formula	space group	experimental value	method	remark	magnetization M [μB per atom]
Cr2La2O3Se2	I4/mmm	-	r²SCAN	-	0.0
LuTaO4 (lutetium tantalate)	I4_1/a	-	r²SCAN	-	0.0
Ta3WO6	P-1	-	r²SCAN	-	0.0
Mg5(OH)10·18H2O	P1	-	r²SCAN	-	0.0
CoAgS2	R-3m	-	r²SCAN+rVV10	-	0.0
Ni2CaP2	I4/mmm	-	r²SCAN+rVV10	-	0.0
LiOsMoO6	P42nm	-	r²SCAN+U	-	0.0
ZrTl4S4	Cc	-	GGA-PBE	-	0.0
MnPtO4	Fdd2	-	r²SCAN	-	0.0
Cs2NiSnBr6	Fm-3m	-	r²SCAN+rVV10	-	0.0
Be3CuTi2	R-3m	TiBe1.5Cu0.5 (alloy, Fd-3m): saturation moment per atom 0.08 μB (from spontaneous magnetization)	GGA-PBEsol	-	0.3
Pb2Ir	I4/mmm	-	GGA-PBE	-	0.1
SnBiTlS4	Pmma	-	r²SCAN	-	0.0
CrPS3	P6_3	-	GGA-PBE	-	0.0
Mg5S4F2	P-4m2	-	GGA-PBE	-	0.0
YOsO4	P2/c	-	r²SCAN	-	0.0
NaEuTi2O6	Cm	-	r²SCAN	-	0.0
ErS2	Pnma	-	r²SCAN	4f moments left out	0.0
CoYB2	Pnma	-	r²SCAN	-	0.0
BiRb3F6	Fm-3m	-	GGA-PBE	-	0.0
SnSbAsTe	R3m	-	rev-vdW-DF2	-	0.0
OsO2 (osmium dioxide)	Pnma	-	r²SCAN	-	0.0
RuUK2O6	Fm-3m	-	r²SCAN	-	0.0
Li2Dy2O(PO4)2	I-42m	-	r²SCAN	4f moments left out	0.0
InCs3Br6	P2_1/c	-	r²SCAN+rVV10	-	0.0
Tl2FeVS4	P4222	-	HSE	-	0.0
KBBr4	Cmcm	-	GGA-PBE	-	0.0
Ti2ScNaO6	P2_1/m	-	r²SCAN	-	0.0
BiCoSc	F-43m	-	r²SCAN	-	0.0
NaZnAlN2	P21/m	-	r²SCANh	-	0.0
ScB2C2	Pbam	-	r²SCAN	-	0.0
ZrCoN	P4/nmm	-	r²SCAN	the magnetic order is undecided	0.0